Computed values

Task: estimate the r2SCAN result for Mg5Ga2 (C2/c).
Answer: DOS near E_F (about ±0.4 eV) 0.304 states/eV per atom

Q: What does HSE06 give for substitutional aluminum on the gallium site (site 1 of 3) in rhombohedral Ga3In5P8 (R3m) (16.7% Al-doped)?
A: The unit cell dimension a is 4.060 Å, the unit-cell parameter c is 79.70 Å, the average bond length at the dopant site (4 nearest neighbors) is 2.425 Å and the volumetric strain based on volume per atom is 0.042 %.

Task: estimate the r2SCAN+rVV10+SOC result for substitutional scandium on the zirconium site (site 3 of 3) in trigonal Zr3SSe3Te2 (P3m1) (substituted fraction x = 1/12).
Answer: DOS near E_F (about ±0.4 eV) 0.171 states/eV per atom

Q: What does HSE06 give for orthorhombic Sc3CAs(100) surface (Cmcm) (3.5 Å slab) (remark: doubtful: it includes the strain energy of another functional's geometry)?
A: The surface energy γ is 1.37 J m-2.

Task: estimate the r2SCAN result for a neutral Ag-on-Sn antisite (site 1 of 2) in RuAgSn4 (Fmmm) (24-atom cell).
Answer: DOS near E_F (about ±0.4 eV) 0.427 states/eV per atom

Q: What does HSEsol give for tetragonal Zn2La3Sr(101) surface (P4/mmm) (14.5 Å slab)?
A: The theoretical band gap E_g is 0.00 eV.

Task: estimate the PBEsol result for neutral manganese on the cobalt site (site 1 of 3) in orthorhombic Ga6Co5Mn (Immm) (calculated in a cell of 24 atoms).
Answer: mean outward displacement of first-shell atoms from the defect site 0.032 Å and largest atomic shift in the host crystal 0.082 Å

Task: estimate the HSE06 result for substitutional tellurium on the selenium site in monoclinic HgCu2GeS2Se2 (C2) (substituted fraction x = 1/8).
Answer: theoretical largest energy gap near the Fermi level 0.804 eV and theoretical E_gap (HOMO-LUMO) 0.804 eV

Q: What does r2SCAN+rVV10 give for substitutional silver on the sulfur site (site 2 of 3) in monoclinic hafnium trisulfide (P21/m) (substituted fraction x = 1/24)?
A: The unit cell dimension a is 5.017 Å, the lattice constant b is 3.595 Å, the unit-cell parameter c is 9.027 Å, the mean dopant–nearest-neighbour distance is 2.430 Å and the volumetric strain based on volume per atom is -1.057 %.

Q: What does r2SCAN give for hexagonal Cu2CaSi(10-10) surface (P63/mmc) (3.5 Å slab)?
A: The average nearest-neighbour interatomic distance is 2.473 Å, the extent of the slab's atomic coordinates along the surface normal is 2.259 Å and the shortest interatomic distance is 2.363 Å.

Q: What does r2SCAN give for rhombohedral Al2AsSb(010) surface (R-3m) (5.7 Å slab)?
A: The DOS near E_F (about ±0.2 eV) is 0.704 states/eV per atom.

Task: estimate the LDA result for hexagonal ZnAuRh2Ba4(11-20) surface (P-6m2) (6.8 Å slab).
Answer: theoretical band gap E_g 0.00 eV

Q: What does r2SCAN+SOC give for the (11-20) surface of BaPd2Au (R-3m) (9.2 Å film)?
A: The work function is 3.55 eV.

Q: What does PBEsol give for monoclinic Al15Ag2NiCo3 (Cm)?
A: The DOS near E_F (about ±0.4 eV) is 0.456 states/eV per atom, the spin polarization around the Fermi energy is -10.67 %, the largest local spin magnetic moment μ_spin is 0.511 μB and the alloy formation enthalpy from the R3m parent compounds CoNiAl5 and CoAgAl5 is 12.65 meV per atom.

Q: What does PBEsol give for Bi substituting for Te in AgInTe2 (I-42d) (1 in 16) (remark: doubtful: the moment doesn't fit the electron count, so bands are partly filled on this k-mesh)?
A: The net spin magnetic moment per cell is 0.681 μB and the largest local spin magnetic moment μ_spin is 0.142 μB.

Task: estimate the HSE06 result for CaNi2Ga2 (Fmmm).
Answer: theoretical band gap E_g 0.00 eV

Task: estimate the PBEsol result for rhombohedral NiRu3ScY (R3m).
Answer: DOS near E_F (about ±0.4 eV) 0.858 states/eV per atom and alloy formation enthalpy from the R-3m parent compounds Sc2Ru3Ni and Y2Ru3Ni 10.32 meV per atom

Q: What does r2SCAN give for substitutional carbon on the oxygen site (3-fold site) in monoclinic gadolinium niobate (C2/c) (substituted fraction x = 1/16) (remark: doubtful: it includes the strain energy of another functional's geometry)?
A: The ΔE_sub is 8.76 eV.

Q: What does r2SCAN+SOC give for Ga substituting for Al (site 3 of 3) in HfNi4Al3 (P4/mmm) (1 in 12)?
A: The DOS near E_F (about ±0.4 eV) is 0.502 states/eV per atom.

Q: What does PBEsol give for trigonal CuPd2Sc3(10-10) surface (P-3m1) (4.0 Å slab)?
A: The work function is 3.19 eV.

Task: estimate the PBEsol result for neutral tin on the germanium site in hexagonal Nb4B2SnGe (P-6m2) (32-atom cell, μ_i = μ_i(pure element)).
Answer: formation enthalpy 0.75 eV

Q: What does r2SCAN give for a neutral vacancy on the silicon sublattice (site 1 of 2) in orthorhombic SnSi3C2Ge2 (Fmm2) (calculated in a cell of 32 atoms)?
A: The mean outward displacement of first-shell atoms from the defect site is 0.527 Å and the largest atomic shift in the host crystal is 0.533 Å.

Q: What does optB88-vdW give for Se substituting for S (site 4 of 5) in Sn2Mo2S7Te (Cm) (1 in 28)?
A: The DOS near E_F (about ±0.4 eV) is 0.437 states/eV per atom.

Q: What does r2SCAN give for monoclinic CaP2 (P21/m)?
A: The ν_VRH is 0.244, the polycrystalline longitudinal sound velocity is 6.248 km/s, the shear sound speed (polycrystalline) is 3.636 km/s and the θ_D from elastic constants is 439.5 K.

Task: estimate the r2SCAN result for orthorhombic PtCr3Zr8 (C222).
Answer: theoretical band gap E_g 0.00 eV

Task: estimate the mBEEF result for orthorhombic Rh5W(010) surface (Amm2) (8.2 Å slab).
Answer: work function 4.44 eV

Q: What does HLE17 give for the (010) surface of Cd3Se2Te (Imm2) (13.2 Å film)?
A: The IP is 6.75 eV.

Task: estimate the PET-OMAD-S (machine-learned potential) result for monoclinic Ag6Pt5 (C2/m).
Answer: cell volume per atom 15.8 A^3/atom

Q: What does r2SCAN give for tetragonal V3Ti5N2 (I4/mmm)?
A: The formation energy from the elements is -0.75 eV/atom.

Q: What does r2SCAN give for substitutional sodium on the strontium site in monoclinic TaSrBa2O6 (P21/c) (substituted fraction x = 1/4)?
A: The DOS near E_F (about ±0.4 eV) is 0.987 states/eV per atom.

Task: estimate the LDA result for the (11-20) surface of CoNi (P-6m2) (7.4 Å film).
Answer: total magnetic moment per atom 1.21 μB/atom

Q: What does WC give for L12 Rh3Ta (Pm-3m)?
A: The DOS near E_F (about ±0.4 eV) is 0.633 states/eV per atom.